First-principles data

4-atom gold cluster on oxygen-covered Ru(0001) (1/4 monolayer, hcp hollows, 2×2), without surface reaction; GGA-PBEsol (remark: the same calculation in r2SCAN+rVV10 missed its lab check; a larger cell may hold a lower, longer shape); energy of the heaped or upright form less the flat-lying form 0.21 eV
appearance of H⁺ from gaseous ZnH(SH) under electron impact (co-products: Zn(SH) + 2 e⁻); ωB97M-V//ωB97X-D3(BJ) (remark: not checked against measurements); thermochemical threshold energy at 0 K 16.82 eV
gas-phase ion-pair dissociation e⁻ + SnHCl2 → SnCl2⁺ + H⁻ + e⁻; ωB97M-V//ωB97X-D3(BJ) (remark: not checked against measurements); thermochemical threshold energy at 0 K 10.23 eV
β-Si3N4(0001) surface with OH and NH densities of 6.0 and 6.0 nm⁻², respectively, reaction O-H* + Hf(MeCp)2Me(OMe) → O-Hf(MeCp)2Me* + MeOH (Hf(MeCp)2Me(OMe) = methoxo(methyl)bis(methylcyclopentadienyl)hafnium), A = 1.50 nm², P = 10 Pa; transition-state theory on HSE06-D3(BJ)//r²SCAN+rVV10 (remark: r2SCAN+rVV10 missed its lab check on sticking probabilities; the slab has a lower form); log10 of the rate constant of the reaction from the adsorbed state in s⁻¹ (250 °C) 3.4